First-principles data

Within r²SCAN, quasi-harmonic to first order, Li2TmZn4 (P6_3/mmc) is found to have an average linear CTE at 300 K (r2SCAN) of 17.5 ppm/°C, an average linear thermal expansion coefficient from 300 to 1000 K calculated with r2SCAN of 19.2 ppm/°C, a r2SCAN Grüneisen parameter γ at 300 K of 0.89 and an isochoric temperature derivative of pressure at 300 K from r2SCAN of 2.06 MPa/K.